- GeSi2O6 (space group C2): DFT (PBEsol) (remark: doubtful: it includes the strain energy of another functional's geometry) ΔEf -2.38 eV/atom
- TaNb2CN2 (space group P-6m2): DFT (PBE) (remark: doubtful: it includes the strain energy of another functional's geometry) ΔEf -0.87 eV/atom
- Al2TaTi (space group C2/m): DFT-LDA ΔEf -0.34 eV/atom
- LaYAl2O6 (space group R32): revPBE ΔEf -3.27 eV/atom
- ordered Mg0.5Zn0.5Se (space group Imma): AM05 ΔEf -0.78 eV/atom
- Cl6GdK2Na (space group Fm-3m): PBE+U ΔEf -2.44 eV/atom
- SrMg2FeH8 (space group P-3m1): DFT-LDA ΔEf -0.63 eV/atom
- ordered Sc0.5In0.5N (space group P-3m1): DFT (PBEsol) ΔEf -0.97 eV/atom
- ordered Hf0.5Ti0.5Si (space group Cmmm): DFT (PBE) ΔEf -0.47 eV/atom
- Mo5Al3 (space group I4/mcm): PET-OMat-S (machine-learned potential) ΔEf -0.12 eV/atom
- As2Au2S3Se2Te (space group Cm): DFT (PBE) ΔEf 0.03 eV/atom
- CuMgSb2Sr (space group P3m1): RPBE ΔEf -0.47 eV/atom
- NbSi8W3 (space group Immm): r2SCAN meta-GGA ΔEf -0.34 eV/atom
- ordered Zr0.25Ti0.75O2 (space group C222): r2SCAN meta-GGA ΔEf -3.45 eV/atom
- PPdPtSb (space group P3m1): PET-OMAD-S (machine-learned potential) ΔEf -0.31 eV/atom
- Au2S4SnZn (space group I-4): DFT (PBEsol) ΔEf -0.27 eV/atom